Computed values

BeZnCd2S4 in P-42m, No. 111; r²SCAN+D4; effective mass of electrons 0.22 mₑ